Computed values

- WSSe, 2D sheet, 2L, θ = 180°, Se atop S: LDA+SOC (remark: doubtful) electron affinity 5.0 eV
- CdZnSe2 (P-4m2): revPBE mean electron effective mass 0.08 electron masses
- Ga2NAs (P3m1): MACE-MPA-0 (machine-learned potential) formation energy -0.1 eV per atom
- PbI2, sheet, two layers, turned 180°, I over I: HSE03 ionization potential 6.6 eV